Calculated properties

## In2O3 with an amorphous structure, In atom (bonded to 5 O at 2.05 to 2.32 Å), sample 2, generated by quenching, no defect introduced
HSE06 on r2SCAN geometries results
remark: such values missed their lab check, which had only other elements; a learned potential made the glass; the sign means little, as η is near 1
quadrupole coupling constant C_Q of ¹¹⁵In: 328 MHz

## N on O's site in amorphous InGaZnO4, at an O site originally bonded to Ga at 1.83 Å, In at 2.11 Å, In at 2.18 Å, In at 2.27 Å
HSE06 results
remark: a learned potential made the glass; not checked against measurements, and a related check on crystals missed; one site in one model
ΔE for filling V_O with ½N2 (q = 0 → -1, EF = E_CBM, negative if favorable): 0.13 eV
ΔE for filling V_O with ½N2 (q = +2 → -1, EF = E_CBM, negative if favorable): -0.47 eV

## bare Ir(111), N atom (bonded to 2 C, and to Ir of the surface) of intact adsorbed pyridine, coverage 0.98 per nm²
r2SCAN on r2SCAN+rVV10 geometries results
N Bader charge (ground state): -1.12 e
QTAIM charge of N in the presence of the core hole, including the hole's charge: -1.16 e
extra electrons in the adsorbate's Bader volumes with the core hole relative to the ground state (overestimate of charge transfer): 0.83

## SiCl2 on clean Mo(110), molecular adsorbate, areal density 0.89 nm⁻²
rev-vdW-DF2 results
remark: the same calculation in r2SCAN+rVV10 missed its lab check; at best metastable, as a reacted form is lower in r2SCAN+rVV10
ΔE_ads (negative means binding): -3.07 eV

## gaseous IrCp(CO)(NH3)⁻, doublet, in loosely held pieces, anion of: ammine(carbonyl)(cyclopentadienyl)iridium
ωB97X-D3(BJ) results
ZPVE: 3.449 eV

## bond scission in adsorbed SiIN(CH3)2 yielding SiN(CH3)2* + I* on the Si/Ti-terminated (131) plane of the C54 polymorph of TiSi2 (Miller indices for a < b < c)
RPBE//rev-vdW-DF2 results
remark: a bond is so stretched that an adsorbate may be little more than its pieces; the barrier may be far too high, as the path may not begin at the reactant's lowest pose; the path may not begin at the reactant's pose; the saddle is mainly another motion than the bond's breaking
intrinsic activation energy of the surface step, from the adsorbed reactant: 1.32 eV

## gas-phase ion-pair formation e⁻ + Si(NMe2)3 → Si(NMe2)2⁺ + NMe2⁻ + e⁻
ωB97M-V//ωB97X-D3(BJ) results
remark: not checked against measurements
thermochemical threshold at 0 K: 8.97 eV

## the reaction CCHCHO* + O* → CCHCO* + OH* on Co(0001)
harmonic transition-state theory on RPBE//rev-vdW-DF2 results
log10 of the forward reaction rate per site in s⁻¹ at unit coverages and 200 °C: -2.5
log10 of the forward reaction rate per site in s⁻¹ at unit coverages and 300 °C: 0.2
log10 of the forward reaction rate per site in s⁻¹ at unit coverages and 400 °C: 2.0
log10(k_rev/s⁻¹) at 300 °C, per site at unit coverages: 4.0

## [Si(C3H3O4)(OH)3](aq), tetrahedral, singlet, ligand bound by 1 carboxyl O, protonated at carboxyl O; ligand, in any protonation state: malonate
B3LYP-D4/C-PCM with no outer waters results
Si-O(carboxy) bond length: 1.679 Å
shortest Si–O(hydroxide) distance: 1.620 Å
longest Si–OH bond length: 1.625 Å

## Heusler Cu2ZrAl, r²SCAN geometry
r²SCAN results
ρ₀λ product (constant mean free path approximation): 12.3 ×10⁻¹⁶ Ω m²

## ZrO2:La (6.25 cat%) in the monoclinic P21/c phase with compensating V_O on 1.56% of sites, in-plane lattice fixed to the polar phase's (111) plane at -3% biaxial strain, most stable orientation of this phase, one Zr30La2O63 special quasirandom structure
PBEsol results
remark: not checked against measurements
mean static relative permittivity at constant strain: 22.1
static permittivity normal to the film at fixed strain, with its long axis at about 55° to the film's normal, its twofold axis at about 55° to the film's normal and the normal within its acute angle: 24.2
one third of the trace of the optical dielectric tensor: 5.31
smallest principal component of the clamped static dielectric tensor: 17.1
intermediate principal clamped static permittivity ε^S: 22.4
largest principal static dielectric constant at fixed strain: 26.8

## amorphous In-Ga-O with In:Ga = 1:1, In atom (bonded to 5 O; 3.39 Å from the defect) at an O vacancy holding one H (charge +1; as H on metal; the missing O was bonded to 2 In and 2 Ga; nearest metals In at 2.2 Å, Ga at 2.4 Å, Ga at 2.4 Å, In at 2.8 Å and Ga at 3.4 Å)
r²SCAN results
remark: such values missed their lab check, which had only other elements; a learned potential made the glass
quadrupole coupling constant C_Q of ¹¹⁵In: -171 MHz
quadrupolar asymmetry parameter ηQ: 0.46